Simulation summary

Q: What does DFT-r2SCAN give for In2O3 (Ia-3) with Te on 3.12% of the In sites (9.5×10²⁰ cm⁻³) (periodic array of neutral dopants, site beside 6 O, at the undoped r2SCAN lattice, site symmetry 3, no spin-orbit coupling) (remark: the same calculation in HSE06 missed its lab check; another form is close in energy, and other methods may prefer it)?
A: The theoretical ΔE_g on doping (host-like band edges) is 0.460 eV.

Q: What does HSE06 on r2SCAN geometries (VASP) give for Sb substituting for Ga at the (111) coherent twin boundary in GaP (space group F-43m) (twinned by rotation, not reflection, net charge 0) (remark: not checked against measurements)?
A: The segregation energy at the site closest to the fault plane (negative = bound) is -0.059 eV and the E_seg at the most stable site near the fault, negative for binding is -0.195 eV.

Task: estimate the HSE06 ΔSCF on r2SCAN+rVV10 geometries result for a C atom (in C4H10AlO; bonded to 3 H and Al) of the adsorbed product of the step Ge-H* + AlMe2(OiPr) → Ge-AlMe(OiPr)* + CH4 on dimerized Ge(100) (2×1) with a monolayer of H, one on each dimer atom (at a coverage of 0.78/nm²) (remark: its lab check passed, but had no case like this; the product may have lower forms).
Answer: E_B(C 1s) (adsorbate-free surface E_vac = 0, calibrated to one experimental line) 288.38 eV

Q: What does LAK on r2SCAN geometries give for an H atom (of a hydroxyl; nearest O at 0.971 and 2.27 Å; its O has In at 2.24 Å (which has 6 O), In at 2.42 Å (5 O), In at 2.51 Å (5 O)) at an O vacancy holding two H (charge +2; as one H on metal and a hydroxyl; the missing O was bonded to 3 In; nearest metals In at 2.0 Å, In at 2.3 Å, In at 2.7 Å, Zn at 2.8 Å and In at 3.5 Å) in indium zinc oxide (amorphous, 5 In per 1 Zn) (remark: such values missed their lab check, which had only other elements; a learned potential made the glass)?
A: The nuclear quadrupole coupling constant C_Q of ²H is 0.284 MHz and the EFG asymmetry parameter η is 0.08.

Task: estimate the ωB97M-V//ωB97X-D3(BJ) result for gaseous CoCp(C2Me2) (name: (2-butyne)(cyclopentadienyl)cobalt) (remark: a ground state's spin is unsure).
Answer: anion relaxation energy (E_relaxed − E_neutral geometry) -0.23 eV

Q: What does r2SCAN+rVV10//rev-vdW-DF2 give for dissociation of adsorbed CoCl2 into CoCl* and Cl* on Si-terminated CoSi2(111) bearing 5.4 CH3 per nm² (slab area 1.12 × 10⁻¹⁴ cm² per cell) (remark: the same calculation in rev-vdW-DF2 missed its lab check on clean surfaces' barriers; the surface itself rearranges; the layer rearranges into a lower form than its reference; the saddle has no imaginary mode on a rigid slab)?
A: The activation energy (E_a) relative to the adsorbed reactant state is 0.55 eV and the reverse barrier referenced to the products adsorbed separately is 0.79 eV.

Task: estimate the DFT-HSE06 result for In on Ge's site in Ge4Se3S (space group P-1) (an ordered alloy, on the 2i site with 1 S + 2 Se neighbours at a mean 2.53 Å) (remark: not checked against measurements).
Answer: most positive stable charge state 1 e and minimum stable charge state -1 e

Task: estimate the binary-encounter-Bethe (BEB) theory on G0W0 levels//ωB97X-D3(BJ) result for gaseous MgF(OH) (name: fluoro(hydroxo)magnesium) (remark: not checked against measurements).
Answer: energy of the electron-impact ionisation cross-section maximum 88 eV

Q: What does binary-encounter-Bethe (BEB) theory on G0W0 levels//ωB97X-D3(BJ) give for gaseous SbCl2(NEtMe) (name: dichloro(ethylmethylamido)antimony) (remark: not checked against measurements)?
A: The total electron ionization cross section at 70 eV is 22.6 Å², the total electron ionization cross section at 100 eV is 21.6 Å², the total electron ionization cross section at 200 eV is 16.7 Å², the total electron ionization cross section at 500 eV is 9.54 Å² and the total electron ionization cross section at 1000 eV is 5.72 Å².

Task: estimate the TASK result for an oxygen vacancy close to the interface between amorphous SiO2 and (-201) β-Ga2O3 (site with 4 Ga nearest neighbours, 3.0 Å into β-Ga2O3 from interface 2) (remark: one site in one model; a metastable level in HSE06; includes a wider rearrangement of the stack; not converged with the cell's size; the same calculation in HSE06 missed its lab check).
Answer: E(+2/+1) − E_V(β-Ga2O3) 4.18 eV

Task: estimate the HSE06 (relaxed in HSE06) result for interstitial O in amorphous Ga-Zn oxide (Ga:Zn = 1:1) (at a site where it rests at charge 0 as a peroxide ion, with O bonded to Ga at 1.92 Å, Ga at 1.93 Å, and O bonded to Zn at 2.04 Å, Zn at 2.13 Å, Fermi level at the conduction band minimum, against ½O2) (remark: a learned potential made the glass; not checked against measurements, and a related check on crystals missed; one site in one model; may include the glass's own relaxation; a lower form of another sort isn't counted).
Answer: formation energy of the defect in the -1 charge state 0.20 eV

Task: estimate the PBEsol on HSE06 geometries result for a complex of interstitial F and a Nb substitutional on Zr in m-ZrO2 (charge -2, spin 1, about C1 symmetry, nucleus: O with 2 Zr at 2.01 to 2.03 Å and 1 Nb at 2.10 Å, 2.1 Å from the atom with the most spin).
Answer: a_iso(¹⁷O) 3.52 MHz, anisotropic part b of the ¹⁷O hyperfine interaction (A∥ = a_iso + 2b) 1.13 MHz and site spin magnetisation (Voronoi-cell integration) 0.061 electrons

Q: What does DFT-r2SCAN give for the recoil ejection of GeHSiCl3 from the surface of H-passivated Si0.5Ge0.5(100)-2×1 (one H on every dimer atom) after an uptake of 3.3 HCl/nm² (collective outward-normal kick to GeHSiCl3, 1 Ge-Ge and 1 Ge-Si surface bonds, Ge 3.46 Å below the highest atom, 1.22 nm² cell, 0 K) (remark: Bader's method divides the host's own bonds unreliably)?
A: The Bader charge on the kicked Ge atom before the kick is 0.15 e, the average net atomic charge (Bader) per Ge atom bonded to it before the recoil is applied is -0.12 e and the average net atomic charge (Bader) per Si atom bonded to it before the recoil is applied is 0.11 e.

Q: What does HSE06-D3(BJ)//r2SCAN+rVV10 give for the reaction NiBr* + F* → Ni vacancy + NiFBr(g) at a top Ni atom (originally bonded to 5 F) on (110) NiF2 (periodic surface cell, 1.20 nm² in area) (remark: not checked against measurements; a state may be metastable)?
A: The E_des(etch product) is 4.46 eV.

Q: What does r2SCAN on HSE06 geometries give for a complex of the O self-interstitial and the O self-interstitial in cubic Y2O3 (charge -1, spin 1/2, about C1 symmetry, nucleus: O with 1 O at 1.46 Å and 3 Y at 2.29 to 2.40 Å, part of the defect, 4.46 Å from the atom with the most spin) (remark: this charge is never the stable one; in a test radical the isotropic part was over 25% off the all-electron value)?
A: The a_iso(¹⁷O) is -1.57 MHz and the anisotropic part b of the ¹⁷O hyperfine interaction (A∥ = a_iso + 2b) is -0.88 MHz.

Q: What does rev-vdW-DF2 give for the decomposition of HCOOH* into COOH* and H* over Rh(111) with MeCp preadsorbed at 1.9 × 10¹⁴ cm⁻² (slab area 1.57 × 10⁻¹⁴ cm² per cell) (remark: not checked against measurements)?
A: The energy of reaction with all species adsorbed separately is -0.78 eV.

Q: What does DFT-r2SCAN give for a complex of a W substitutional on Hf and a Sr substitutional on Hf in HfZrO4 (space group Pc) (polar orthorhombic phase, Hf and Zr in alternate (001) planes, charge 0, atom: W with 7 O at 1.79 to 2.24 Å, part of the defect)?
A: The W Bader charge q (ground state) is 3.03 e.

Q: What does DD-r2SCAN give for a complex of a Hf substitutional on Si and a Hf substitutional on Si in alpha-quartz SiO2 (most stable configuration of each charge state) (remark: the pair may not be bound; not checked against measurements)?
A: The charge-state transition level (0/1-) referenced to the VBM is 8.85 eV, the d(E_T − E_V)/dp, 0/-1 level is 50 meV/GPa and the pressure derivative of the (0/-1) level depth below the conduction-band minimum is 79 meV/GPa.

Q: What does r2SCAN ΔSCF give for a W atom (bonded to 2 O at 2.08 to 2.09 Å and 7 W at 2.66 to 3.47 Å; 2.8 Å from the defect's centre; in the electrode's outer plane that the polarization points towards) at F on O's site (2.4 Å into the orthorhombic Hf0.5Zr0.5O2 from the electrode's outer plane that the polarization points towards) in a stack of orthorhombic Hf0.5Zr0.5O2 MIM structure (W(001) electrodes, O excess of 6.0 atoms/nm²) (remark: atoms' shifts narrowly missed their lab check; one small model of the interface; the stack has a lower, rebuilt form)?
A: The W 4f CLS vs. the same atom with the defect absent is -0.12 eV.

Q: What does ωB97M-V//r2SCAN+rVV10 give for the reaction SiCl4 → SiCl3* + Cl* (dissociative adsorption) on bare HfO2(-111) in the monoclinic phase (slab model with a 1.31 nm² lateral cell) (remark: not checked against measurements)?
A: The E_ads of the unreacted molecule (negative = bound) is -1.92 eV, the overall reaction energy, from the separated reactants to the product is -2.78 eV and the product energy referenced to the separated reactants, at the energetically preferred site found is -3.05 eV.

Task: estimate the DFT-r2SCAN result for S migration by the interstitial mechanism in Ti (space group P63/mmc) (at the highest saddle for diffusion in three dimensions, S next to 6 Ti, host Ti displaced off the lattice sites).
Answer: Bader charge on S -1.74 e and QTAIM atomic basin volume of S 19.6 Å³

Q: What does RPBE on r2SCAN geometries give for one impact of a neutral 25 eV Ar atom on Si(111) surface terminated by one H per top-layer Si, after replacement of 5.2 per nm² of the H by Br (perpendicular incidence, path 0.73 Å from Br lying 2.2 Å above the top and 0.72 Å from Si lying at the top itself, slab temperature 0 K) (remark: not checked against measurements; one trajectory, not a mean)?
A: The E_final − E_initial (relaxed slab + outgoing species at rest vs. untouched slab + free projectile) is 4.16 eV.

Task: estimate the DFT-r2SCAN result for the 12 non-hydroxyl O atoms (those within 4 Å of the defect) at interstitial H (charge -1; as a hydroxyl; nearest metals Ga at 2.4 Å, In at 2.5 Å, In at 2.6 Å, Ga at 2.9 Å and In at 3.1 Å) in amorphous InGaZnO_x (In/Ga/Zn molar ratio 3/1/1) (remark: not checked against measurements; a learned potential made the glass; it may ionize in a larger cell; metals trap two of the electrons, and in HSE06 such forms are almost never as stable as charge +1; includes a lasting rearrangement of the glass; without the cell's charged background, about 0.2 eV higher per unit of positive charge).
Answer: mean O 1s binding energy shift in the initial-state approximation, relative to the same atoms without the defect 0.04 eV

Task: estimate the r2SCAN on HSE06 geometries result for a complex of a Zn substitutional on In and a Si substitutional on In in bixbyite In2O3 (space group Ia-3) (charge +1, spin 1/2, on the In site with 6 O at a mean 2.19 Å and the In site with 6 O at a mean 2.19 Å, about C1 symmetry, nucleus: In with 5 O at 2.09 to 2.19 Å, 4.31 Å from the atom with the most spin) (remark: a lower, rearranged state exists).
Answer: NQCC of ¹¹⁵In 267 MHz and site spin magnetisation (Voronoi-cell integration) -0.001 electrons

Task: estimate the TASK on r2SCAN geometries result for SiC (polytype 3C, space group F-43m, dopant V, C-site dopant occupancy 3.12%, concentration 1.5×10²¹ cm⁻³) (neutral dopant in a 3m configuration, repeated periodically, cell clamped at the dopant-free r2SCAN lattice, SO coupling ignored) (remark: not checked against measurements; the valence band edge is ill-defined).
Answer: theoretical mean energy of the minority-spin V d level in the gap (above the valence band edge) 0.950 eV, theoretical bottom of the minority-spin V d level in the gap (above the valence band edge) 0.75 eV, theoretical top of the minority-spin V d level in the gap (above the valence band edge) 1.10 eV, filling of the minority-spin V d level in the gap 100 % and share on V of the minority-spin V d level in the gap 40 %

Q: What does HSE06 on r2SCAN geometries give for an O atom (bonded to 4 In; 2.97 Å from the defect) at interstitial H (charge -1; as a hydroxyl; nearest metals In at 2.5 Å, In at 2.5 Å, Ga at 2.5 Å, Ga at 2.6 Å and In at 2.6 Å) in amorphous In-Ga oxide (In:Ga = 1:2) (remark: such values missed their lab check; a learned potential made the glass; metals trap two of the electrons, and in HSE06 such forms are almost never as stable as charge +1)?
A: The ¹⁷O C_Q is -3.14 MHz.

Task: estimate the RPBE//rev-vdW-DF2 result for the surface reaction CH3CH(CH3)OH_ads → CH3C(CH3)OH_ads + H_ads on Ir(111) with 2.9 × 10¹⁴ cm⁻² of preadsorbed PF3 (slab area 1.03 × 10⁻¹⁴ cm² per cell).
Answer: activation energy (E_a) relative to the adsorbed reactant state 0.91 eV and E_TS(covered) − E_TS(clean), both relative to the gas phase 0.02 eV

Task: estimate the r2SCAN+rVV10 on rev-vdW-DF2 geometries result for an ordered monolayer of the phosphonic acid C6H2F5O3P (R-PO(OH)2 → RPO3H* + H*, R = pentafluorophenyl, H* on a surface anion) on clean wz-ZnO(10-10) surface (areal density 3.98 nm⁻², 2-molecule supercell) (remark: this kind of calculation missed its lab check; such changes were mostly too negative; protons moved, so the layer isn't quite the equation's product).
Answer: WF shift vs. uncoated substrate (flat-band vacuum-level step) 1.18 eV

Task: estimate the harmonic transition-state theory on rev-vdW-DF2 result for the reaction RuCl2(CO)3* → RuCl(CO)3* + Cl* on Ru(0001) precovered with 11.8 Si per nm² (1.02 nm² cell) (remark: this method missed its lab check on clean surfaces' barriers; the surface itself rearranges; an adsorbed state may be short-lived; it may split as it lands; the layer has a lower arrangement that the search missed; an earlier saddle may be higher; may be too fast, as any rise to the separated fragments isn't counted).
Answer: log10 of the forward rate coefficient in s⁻¹ at 200 °C 11.2, log10 of the forward rate coefficient in s⁻¹ at 300 °C 11.5 and log10 of the forward rate coefficient in s⁻¹ at 400 °C 11.7

Task: estimate the rev-vdW-DF2 result for the reaction MoO2(acac)2* → MoO2(CH3C(O)CC(CH3)O)(acac)* + H* on Mo(110) precovered with 24.0 B per nm² (1.75 nm² cell, acac: acetylacetonate) (remark: this method missed its lab check on clean surfaces' barriers; the barrier may be too high, as the path starts above the reactants' lowest state; the search may have missed a lower arrangement of the layer).
Answer: apparent activation energy relative to the gas-phase reactant -1.18 eV

Q: What does DFT-r2SCAN give for a complex of a B substitutional on Si and a B substitutional on Si in 3C-SiC (3C polytype, charge -1, Cs symmetry, local vibrational mode: the 4th highest of 4, in a phonon gap)?
A: The fraction of the mode's kinetic energy on a C atom 1.76 Å from the defect's B atom (larger fraction of 2 such atoms) is 0.34, the kinetic energy fraction of the mode localized on the smaller contributor of the 2 C neighbors at 1.76 Å from the defect B is 0.28 and the modal KE fraction on the defect B with the larger d_min(B–C) is 0.16.

Task: estimate the ωB97X-D3(BJ) result for the post-reactive complex for WH2Cl4 + AlH3 → WH3Cl3 + AlH2Cl (ligand exchange, gas phase) (multiplicity: singlet).
Answer: Mayer bond order of the additional Cl–Al bond between the two reactants 0.83 and Hirshfeld charge of the first reactant fragment -0.15 e